{"formula": "sphalerite-type cadmium telluride", "xc": "HSE06", "calculated bandgap energy [eV]": 1.42, "lab value": "band gap = 1.45 eV (bulk)"}
{"formula": "tetragonal RbMnTe₂(100) surface", "sg": "I-4m2, No. 119", "case": "film 4.3 angstroms in thickness", "xc": "PBEsol", "net magnetic moment μ [μB/atom]": 1.00}
{"formula": "orthorhombic SnSiO₄(010) surface", "sg": "Cmmm, No. 65", "case": "film 6.4 angstroms in thickness", "xc": "PBEsol", "γ_surf [J m-2]": 1.07}
{"formula": "rhombohedral YSc₃O₆", "sg": "R3, No. 146", "xc": "PBEsol", "calculated largest eigenvalue gap in the neighborhood of the Fermi level [eV]": 4.247, "calculated HOMO-LUMO gap [eV]": 4.247}
{"formula": "orthorhombic Fe₂Co", "sg": "Fmmm, No. 69", "xc": "PBE", "mean atomic volume [A^3/atom]": 11.5}
{"formula": "trigonal IrCo₂", "sg": "P-3m1, No. 164", "case": "Ni_Ir defect, 25% Ni doping, -0.8% biaxial strain in the (0001) plane", "xc": "r2SCAN", "density of states within about 0.4 eV of the Fermi energy [states/eV per atom]": 0.927, "spin polarization around the Fermi energy [%]": -41.58, "total spin moment ms of the cell [Bohr magnetons]": 16.18, "maximum local spin moment [Bohr magnetons]": 1.942}
{"formula": "HfO2", "sg": "P42/nmc", "case": "(100) surface, 5.3 Å film", "xc": "PBEsol", "E_vac − E_CBM [eV]": 2.10, "lab value": "HfO2 (phase not stated): electron affinity = 2.7 eV"}
{"formula": "tetragonal Y₂InCu", "sg": "P4/mmm, No. 123", "case": "neutral Cu_In defect, 32-atom supercell, elemental reference states", "xc": "PBEsol", "E_form [eV]": 0.50}
{"formula": "tetragonal HfZrGeTiO₈", "sg": "I-4, No. 82", "case": "Bi_Hf defect, substitution level 1/4", "xc": "PBE", "calculated largest eigenvalue gap in the neighborhood of the Fermi level [eV]": 2.238, "calculated HOMO-LUMO gap [eV]": 0.000}
{"formula": "manganese bismuth", "case": "slab cut parallel to the (10-10) plane, approximately 11 Å thick, with As on the outermost Bi sites", "xc": "PBEsol", "electron work function [eV]": 4.61}
{"formula": "triclinic Si₇C₅Ge₂", "sg": "P1, No. 1", "case": "neutral V_Ge defect (site 1 of 2), 28-atom supercell, elemental reference states", "xc": "LDA", "remark": "doubtful: it includes the strain energy of another functional's geometry", "E_form [eV]": 1.32}
{"formula": "B2PSb", "sg": "P3m1", "case": "(11-20) surface, 6.9 Å film", "xc": "PBE", "γ_surf [J m-2]": 0.82}